Simulation summary

Compound & Symmetry & Method & Result \\
\hline
CaLa2Sb2 & P4/mbm & r2SCAN+rVV10 & volume per atom 32.2 Å³/atom \\
(103) Ti$_3$CN$_2$ surface & Immm, #71 & r2SCAN meta-GGA & surface formation energy 1.62 J m-2 \\